DFT results

crystal  space group  functional  result
NaCoF4  No. 14  HSE06  calculated band gap 4.43 eV
BaAgSb  No. 109  r²SCAN+rVV10  electron density of states mass 0.15 m_e; effective density of conduction states at 300 K 1.4e+18 per cm³; distance to the next conduction band 0.86 eV; hole mass 0.56 m_e; hole density of states mass 1.7 m_e; effective density of valence states at 300 K 5.4e+19 per cm³
La3Y2Ir2  No. 12  r2SCAN  absorption of a small sphere in water (400 to 700 nm) 19 μm²/μm³; absorption of a small sphere in water (700 to 1350 nm) 5.4 μm²/μm³
Y3BiS2  P-3m1  r2SCAN  bulk modulus 82 GPa